DFT results

When GB diffusion of Ge in the Σ5 (210)[001] symmetric tilt GB of fcc Ir is calculated with r2SCAN meta-GGA (remark: this method missed its lab check), the segregation energy from the energetically most favorable site in bulk iridium (negative if exothermic) is -1.25 eV.